Cl on O's site in amorphous In-Ga-Zn oxide (In:Ga:Zn = 10:1:1), charge +1, as a chloride ion, with Cl bonded to Ga at 2.27 Å, Zn at 2.45 Å
functional: r²SCAN
remark: a learned potential made the glass
highest defect-mode frequency in the harmonic, fixed-host approximation: 292 1/cm
QTAIM charge of that Cl atom: -0.64 e

oxygen interstitial defect in amorphous In-Ga-Zn oxide of metal composition In:Ga:Zn = 2:1:2, charge -2, as an oxide ion, with O bonded to Zn at 1.97 Å, In at 2.07 Å, Zn at 2.09 Å, In at 2.13 Å
functional: r²SCAN
remark: a learned potential made the glass
highest defect-mode frequency in the harmonic, fixed-host approximation: 586 1/cm
QTAIM charge of that O atom: -1.30 e